Compound & Space group & Theory & Volume [Å³/atom] \\
\hline
K$_{2}$GeH$_{6}$ & P-3m1 & r2SCAN meta-GGA & 12.8 \\